Computed values

I4 K2 Pb1 in Cmmm by HSE06 → theoretical Eg 3.68 eV
Fe2 Mn1 Pt9 in P4/mmm by r²SCAN → elastic shear modulus 93.0 GPa, Young's modulus 247 GPa, Poisson's ratio (μ) 0.33, ρ_calc 18 g/cc, hydrostatic bulk modulus 241 GPa, universal anisotropy index A^U 0.46
FePd4PtP in P4/mmm by r²SCAN → intraband plasma frequency 3.11 eV, rms electron group velocity at EF 4.60 ×10⁵ m/s, resistivity–mean free path product (ρλ) 25.7 ×10⁻¹⁶ Ω m², lowest Drude plasma frequency 2.61 eV, ωp,max 3.33 eV, ρλ product along the best axis 21.0 ×10⁻¹⁶ Ω m²
K3Bi2TiTe6 in C2/m by r2SCAN+rVV10 → effective DOS Nv (T = 300 K) 3.8e+19 cm⁻³, separation of the two highest valence bands in the VBM spin channel 0.86 eV, energy offset to the valence-band maximum of the other spin channel 0.84 eV
NiHfON in P21/m by HSE06 → theoretical Eg 0.83 eV
C16H13AuCl4N2 in Pc by r2SCAN+rVV10 → first-neighbor distance r(H–C) 1.08 Å, first-neighbor distance r(N–H) 1.09 Å, first-neighbor distance r(N–C) 1.33 Å, C–C nearest-neighbor distance 1.38 Å, first-neighbor distance r(Au–Cl) 2.30 Å
Hf1 Ni1 Pt1 Rh1 in Pmmm by r²SCAN → partial DOS of Hf 5d states at EF per eV and Hf atom 0.11, partial DOS of Ni 3d states at EF per eV and Ni atom 0.70, partial DOS of Rh 4d states at EF per eV and Rh atom 0.46, partial DOS of Pt 5d states at EF per eV and Pt atom 0.26
Br1 I6 Nb3 Se1 in P3m1 by r2SCAN+rVV10 → Br 4p electron count per atom (filled states) 5.4, normalized first moment of the occupied Br 4p projected density of states about the VBM -3.33 eV